According to EAM (force field), TiMo11(010) [Cmmm, orthorhombic] (19.9 Å film) has a surface formation energy of 2.2 J/m^2.